Formula & Symmetry & Functional & Result \\
\hline
tetragonal Pt5Ag2ZnB2 & P4/mbm & r2SCAN & colour parameter L* 78; CIELAB a* 1; CIE 1976 b* coordinate 2; CIELAB chroma C* 3 \\
orthorhombic LuRuB4 & Pbam & r2SCAN & maximum ρλ over the transport axes 33.1 ×10⁻¹⁶ Ω m² \\
monoclinic La3Pt4Si2 & C2/m & r2SCAN & bulk modulus B0 112 GPa \\
rhombohedral Na4Sm3TmS8 & R-3m & r2SCAN & V/N 23.3 Å3/atom \\